DFT results

r²SCAN+rVV10 shifted to the HSE06 gap predicts that cadmium beryllium telluride (Cd3BeTe4) (P-43m, cubic) has a refractive index at long wavelengths of 2.68, an electronic permittivity of 7.19, a refractive index at 589 nm of 3.07, an onset of direct absorption at 1 per μm of 2.13 eV, a calculated onset above band gap of 0.03 eV and an onset of direct absorption at 10 per μm of 3.11 eV.

r2SCAN predicts that intermetallic LiNdSn (P63mc, hexagonal) has a mean interband ε2 from 800 to 2500 nm of 18.

r2SCAN predicts that intermetallic VCr2Ga (Ama2, orthorhombic) has a quadrupole coupling size (Ga) of 8.52 MHz and a highest NQR line (Ga) of 4.34 MHz.

r2SCAN predicts that intermetallic SrPt3In6 (P21/m, monoclinic) has a resistivity times mean free path along worst axis of 27.6 ×10⁻¹⁶ Ω m².

r²SCAN+rVV10 predicts that potassium calcium samarium bromide (KCaSmBr6) (P-31c, trigonal) has an electron density of states mass of 7.9 m_e, an effective density of conduction states at 300 K of 5.5e+20 per cm³, a distance to the next conduction band of 0.00 eV, a hole mass of 3.0 m_e, a hole density of states mass of 7.1 m_e and an effective density of valence states at 300 K of 4.8e+20 per cm³.

r²SCAN+rVV10 shifted to the HSE06 gap gives B2Br8KTl (R-3, rhombohedral) an onset of direct absorption at 1 per μm of 5.64 eV, a calculated onset above band gap of 0.06 eV, an onset of direct absorption at 10 per μm of 5.70 eV, a direct absorption at 589 nm of 0.00 per μm and an efficiency of an ideal solar cell 0.5 μm thick by direct absorption of 0.0 %.

r2SCAN gives Al2Pt2RhSnY3 (Amm2, orthorhombic) a volume of 20 Å³ per atom.

r²SCAN+U+rVV10 predicts that CoC2O4·4H2O (P-1, triclinic) has a formation energy of -1.2 eV per atom.

r²SCAN + spin-orbit coupling predicts that NaH (Pm-3m) has a valence spin splitting of 0.00 meV, a valence spin splitting coefficient α of 0.00 eV Å, a conduction spin splitting of 0.00 meV and a conduction spin splitting coefficient α of 0.00 eV Å.

r²SCAN+U predicts that vanadium oxide (V9O17) (P-1, triclinic) has a magnetisation of 0.49 T.

HSE06 predicts that sodium lithium zirconium selenide (Na2Li2ZrSe4) (C2/m, monoclinic) has a calculated least direct gap of 1.66 eV and a calculated band gap with spin-orbit coupling of 1.54 eV.

r2SCAN predicts that Au4SnSb3 (Imm2) has a volume of 24 Å³ per atom.

r2SCAN predicts that niobium rhodium iridium germanide (Nb2RhIrGe2) (Pm, monoclinic) has a shear modulus of 80.3 GPa, a Young's modulus of 212 GPa, a Poisson ratio of 0.32, a density of 9.81 g/cm³, a hydrostatic bulk modulus of 197 GPa and a universal anisotropy index of 0.30.

r²SCAN+U predicts that radium cerium tantalum oxide (Ra2CeTaO6) (C2/m, monoclinic) has a sizes of spin moments (with spin-orbit coupling, Ce) of 0.92 μB and a net spin moment (with spin-orbit coupling) of 0.99 μB per formula unit.

r²SCAN+rVV10 shifted to the HSE06 gap gives C10H9BrN4S (P-1, triclinic) a refractive index at long wavelengths of 1.90, an electronic permittivity of 3.62, a refractive index at 589 nm of 2.00, a birefringence at long wavelengths of 0.602, a birefringence at 589 nm of 0.738 and a Abbe number of 11.

r2SCAN gives intermetallic ZrTi6Pb4 (R-3m, rhombohedral) a states at Fermi level with spin-orbit coupling of 0.58 per eV per atom.